{"formula": "(001)-oriented monoclinic ZrO₂ after surface hydroxylation (7.5 × 10¹⁴ OH/cm² in bridging sites)", "case": "N atom (in C6H16HfN2; bonded to 2 C and Hf, and to Zr of the surface) of the adsorbed product of the step O-H* + O-Hf(NEtMe)3* → (O)2Hf(NEtMe)2* + HNEtMe (earlier: Hf(NEtMe)4 binds at O-H and loses NEtMe as HNEtMe), coverage 0.93 per nm²", "xc": "r2SCAN on r2SCAN+rVV10 geometries", "remark": "the product may have lower forms", "net Bader charge of the nitrogen atom in the ground state [e]": -1.29, "final-state partial charge on N from Bader analysis, including the charge of the core hole [e]": -1.21, "number of electrons gained by the adsorbate on core-hole formation from Bader analysis, which overestimates the charge transfer": 0.24}
{"formula": "SiO₂(101) (α-cristobalite, 4.9 NH₂ nm⁻²)", "case": "surface N atom (bonded to 2 H and Si, and to Zr of the adsorbate; 0.4 Å below the adsorbate-free surface's top heavy atom) beside the adsorbed product of the step N-H* + Zr(NMe2)4 → N-Zr(NMe2)3* + HNMe2, coverage 0.61 per nm²", "xc": "r2SCAN on r2SCAN+rVV10 geometries", "remark": "one of several forms of this termination; the surface is metastable, as it has a lower form; the product may have lower forms", "net Bader charge of the nitrogen atom in the ground state [e]": -1.65, "final-state partial charge on N from Bader analysis, including the charge of the core hole [e]": -1.46}
{"formula": "β-Si3N4(0001) with 6.0 NH2 and 6.0 NH per nm²", "case": "N atom (in a molecule with no bond to the surface; bonded to 2 C and Ta; one of 3 alike) of intact adsorbed Ta(NtBu)(NEt2)3, coverage 0.67 per nm²", "xc": "r2SCAN on r2SCAN+rVV10 geometries", "net Bader charge of the nitrogen atom in the ground state [e]": -1.29, "final-state partial charge on N from Bader analysis, including the charge of the core hole [e]": -1.19, "number of electrons gained by the adsorbate on core-hole formation from Bader analysis, which overestimates the charge transfer": 0.05, "highest minus lowest initial-state N 1s core-level shift (CLS) among like atoms [eV]": 0.26}
{"formula": "bare Al(111)", "case": "N atom (bonded to 2 C, and to Al of the surface; one of 2 alike) of intact adsorbed Sn(NMe2)4, coverage 0.91 per nm²", "xc": "r2SCAN on r2SCAN+rVV10 geometries", "remark": "partly dissociated, with a bond stretched by over 18%; at best metastable, as a reacted form is lower", "net Bader charge of the nitrogen atom in the ground state [e]": -1.42, "final-state partial charge on N from Bader analysis, including the charge of the core hole [e]": -1.30, "number of electrons gained by the adsorbate on core-hole formation from Bader analysis, which overestimates the charge transfer": 0.54}